| Crystal | Symmetry | Method | Net magnetic moment [μB/atom] |
|---|---|---|---|
| V-phase AlSc2Si2 | - | r2SCAN meta-GGA | 0.00 |
| RuNb4Ta4 | I4/mmm, tetragonal | r2SCAN+rVV10 | 0.00 |